Simulation summary

formula & case & theory & remark & indium–chlorine bond length [angstrom] & In–Rh(surf) bond length [angstrom] & Δz above the uppermost heavy atom of the adsorbate-free surface [angstrom] \\
\hline
adsorbate-free Rh(111) & In atom (bonded to 3 Cl, and to 3 Rh of the surface) of intact adsorbed InCl3, adsorbate coverage of 1.01 per nm² & r2SCAN+rVV10 & at best metastable, as a reacted form is lower & 2.66 & 2.70 & 2.1 \\